When GeBiSbTe4 [No. 160] (ε_[1-100] = +1.6%, uniaxial) is calculated with rev-vdW-DF2, the atomic volume is 31.1 Å³/atom.